optB86b-vdW on r²SCAN geometries run on Ni2Al3 in P-3m1, dissolved Co, rich limits set by the pure elements or spontaneous vacancies, ignoring other compounds (remark: the same calculation in r2SCAN missed its lab check; this route is in doubt) finished: equilibrium activation energy Q for diffusion via Al vacancies in the Ni-rich limit, measured from its lowest-energy site = 3.34 eV, activation energy for Al-vacancy-mediated diffusion at equilibrium under Al-rich conditions, referenced to the most stable site = 6.94 eV
r²SCAN on HSE06 geometries run on monoclinic HfO₂ in #14, Si(Hf)-Si(Hf) pair, charge +1, spin 1/2, about C1 symmetry, nucleus: Hf with 7 O at 2.03 to 2.27 Å, 3.39 Å from the atom with the most spin finished: spin-up minus spin-down electron count in the atom's Voronoi cell = -0.001 electrons
rev-vdW-DF2 run on the reaction Sc(N(CH3)2)3* → Sc(CH3NCH2)(N(CH3)2)2* + H* on Al/Sc-terminated Al3Sc(111) precovered with 15.3 Al per nm², 2.03 nm² cell (remark: this method missed its lab check on clean surfaces' barriers; the barrier may be far too high, as the path may not begin at the reactant's lowest pose; the surface itself rearranges; only an estimate, as no saddle converged) finished: transition-state energy referenced to the vapour-phase reactant = -3.27 eV, change in transition-state energy from the clean surface, with both energies relative to the gas = -1.26 eV
HSE06 hybrid DFT run on GaN, Al(Ga)-Mn(Ga) pair, charge +1, spin 3/2, about C1 symmetry, nucleus: Ga with 4 N at 1.93 to 1.95 Å, 3.24 Å from the atom with the most spin (remark: the isotropic part lacks core polarization) finished: A_iso(⁶⁹Ga) = 22.1 MHz, axial hyperfine coupling constant b of ⁶⁹Ga (with A∥ = a + 2b) = 1.83 MHz
RPBE run on cubic Fe in #229, Clᵢ center, ferromagnetic state, in equilibrium with 1 bar HCl and 1 bar H₂, in the absence of compound formation (remark: not checked against measurements; the small cell strains the interstitial, raising its energy) finished: base-10 logarithm of the solid solubility of chlorine at 100 °C in atoms per matrix atom = -81.9, base-10 logarithm of the solid solubility of chlorine at 400 °C in atoms per matrix atom = -47.5, base-10 logarithm of the solid solubility of chlorine at 800 °C in atoms per matrix atom = -31.5
r2SCAN meta-GGA run on beta-Si₃N₄, Irᵢ center, in the q = -3 charge state (remark: such values missed their lab check) finished: initial-state N 1s core-level binding-energy shift relative to the perfect crystal (single atom 4.1 Å from the defect center, lower value of the 2 inequivalent sites at that distance) = -2.08 eV, initial-state N 1s core-level binding energy shift relative to the pristine crystal, averaged over 2 atoms at 4.1 Å from the defect center (higher value of 2 inequivalent site types at that distance) = -1.69 eV, N 1s EB(defective) − EB(pristine) in the initial-state picture for an atom 5.1 Å from the defect centre = -1.69 eV
HSE06 hybrid DFT run on rutile TiO₂ in #136, Tc(Ti) center, charge 0, spin 3/2, about D2h symmetry, nucleus: Tc with 6 O at 1.99 to 2.00 Å, part of the defect and with the most spin (remark: transition-metal guests' couplings missed their lab check; the orbital term is left out, and may be large) finished: ⁹⁹Tc hyperfine A-tensor eigenvalue with the smallest absolute value = -322 MHz, middle-magnitude principal component of the technetium-99 hyperfine interaction = -330 MHz, largest-magnitude principal value of the ⁹⁹Tc hyperfine tensor = -336 MHz, ⁹⁹Tc isotropic HFCC from core polarisation alone = -77.5 MHz
DD-r²SCAN run on alpha-Al₂O₃ in #167, La(Al)-Si(Al) pair, ground-state configuration in each charge state (remark: the pair may not be bound; the supercell may bias an open shell's anisotropy; not checked against measurements) finished: formation energy shift per percent of tensile biaxial (001) strain, q = +2, at EF = EV = -356 meV/%, strain sensitivity of the defect formation energy under [100] uniaxial tensile stress, signed minimum over orientations (q = +2, Fermi level at VBM) = -163 meV/%, maximum strain derivative of the defect formation energy over orientations, uniaxial tension along [100], charge state +2, Fermi level at the VBM = -98 meV/%